First-principles data

DFT-PBE predicts that the TiMoAl6 (010) surface (C2/m) (7.6 Å film) has a workfunction of 4.4 eV.